[r²SCAN] amorphous InGaZnO4 of low density (5.53 g/cm³), Zn atom (with a share of the trapped electrons; neighbours O at 1.84, 2.06 and 2.11 Å; nearest metal In at 2.43 Å; 3.86 Å from the defect) at an O vacancy holding one H (charge -1; as H on metal; the missing O was bonded to 3 In and 1 Ga; nearest metals Ga at 1.9 Å, In at 2.6 Å, In at 2.7 Å, In at 3.1 Å and Ga at 3.2 Å) (remark: not checked against measurements; a learned potential made the glass; metals trap two of the electrons, and in HSE06 such forms are almost never as stable as charge +1; includes a lasting rearrangement of the glass; without the cell's charged background, about 0.2 eV higher per unit of positive charge; with the core hole its sign may differ): initial-state Zn 1s core-level binding energy shift relative to the Zn average in the defect-free film = 0.49 eV, initial-state Zn 1s core-level binding energy shift relative to the same atom in the defect-free structure = 0.09 eV
[optB88-vdW//r2SCAN+rVV10] amorphous SiO2 with 4.1 OH per nm², reaction O-[C5H15N2Si]* + Hf(NMe2)4 → O-Hf(NMe2)3* + [C5H15N2Si]NMe2 (Hf(NMe2)4 = tetrakis(dimethylamido)hafnium) at a full inhibitor layer of tris(dimethylamino)(methyl)silane (bound by SiMe(NMe2)3 + H* → SiC5H15N2* + C2H7N; 1.4 per nm²), 1.45 nm² cell (remark: not checked against measurements; from a constrained structure, not a true saddle; one patch of a glass that a learned potential made; the slab has a lower form; the true top may be higher): transition-state energy relative to the separated reactants = 0.42 eV, E_a from the adsorbed state = 1.65 eV
[G₀W₀@r2SCAN + r2SCAN relaxation energies] baddeleyite-type HfO2, point defect Ni_i (remark: a lower state may be missing; less sure for a partly filled d or f shell; the host's gap may be too narrow; not converged with the cell's size; not checked against measurements): triple donor level (+3/+2) above E_v = 0.57 eV, double donor level (+2/+1) above E_v = 2.82 eV, donor level (+1/0) above E_v = 4.24 eV
[rev-vdW-DF2] bare Ru(0001) surface, ordered monolayer of the thiol C11H24S (R-SH → RS* + ½ H2, R = undecyl), 3.97 molecules per nm², 1 per cell (remark: not checked against measurements): SAM formation energy per molecule vs the unfunctionalized surface and gas-phase precursor (negative if exothermic) = -3.03 eV, reaction energy per unit area relative to the uncoated surface and gas-phase molecules (negative = favorable) = -12.0 eV/nm², substrate workfunction (WF) before SAM deposition = 5.34 eV